First-principles data

According to r2SCAN and HSE06, ZnCrTeO₆ (P3̄1c) has a highest polar longitudinal frequency of 734 cm-1.